DFT results

- NaAuIn3Pb [Cmcm], compare: mixture: RPBE against the same mixture relaxed again RPBE reaction energy for formation from the competing phases -4 meV atom⁻¹
- Ta20N19 [R-3m], compare: mixture: RPBE against the same mixture relaxed again RPBE reaction energy for formation from the competing phases 56 meV atom⁻¹
- Ca5YGe3 [Imm2], compare: mixture: RPBE against the same mixture relaxed again RPBE reaction energy for formation from the competing phases 51 meV atom⁻¹
- ScCuSb [F-43m], compare: mixture: RPBE against the same mixture relaxed again RPBE reaction energy for formation from the competing phases 148 meV atom⁻¹
- LuPt2In [P63/mmc], compare: mixture: RPBE against the same mixture relaxed again RPBE reaction energy for formation from the competing phases -14 meV atom⁻¹
- ScHf3P4 [Pm-3m], compare: mixture: RPBE against the same mixture relaxed again RPBE reaction energy for formation from the competing phases 38 meV atom⁻¹
- La2N3H3 [C2/m], compare: mixture: RPBE against the same mixture relaxed again RPBE reaction energy for formation from the competing phases -30 meV atom⁻¹
- Ca5Te3 [I4/mmm], compare: mixture: RPBE against the same mixture relaxed again RPBE reaction energy for formation from the competing phases 86 meV atom⁻¹
- ScCo2As [Fm-3m], compare: mixture: RPBE against the same mixture relaxed again RPBE reaction energy for formation from the competing phases 317 meV atom⁻¹
- CdI [P-3m1], compare: mixture: RPBE against the same mixture relaxed again RPBE reaction energy for formation from the competing phases -44 meV atom⁻¹
- GaTiV2N2 [P63/mmc], compare: mixture: RPBE against the same mixture relaxed again RPBE reaction energy for formation from the competing phases -27 meV atom⁻¹
- Ca18Mg5PtO24 [P-1], compare: mixture: RPBE against the same mixture relaxed again RPBE reaction energy for formation from the competing phases 99 meV atom⁻¹
- Hf2GeSi3 [Pmmn], compare: mixture: RPBE against the same mixture RPBE reaction energy for formation from the competing phases 24 meV atom⁻¹
- Ta3V4Sn3C5 [R3m], compare: mixture: RPBE against the same mixture relaxed again RPBE reaction energy for formation from the competing phases 110 meV atom⁻¹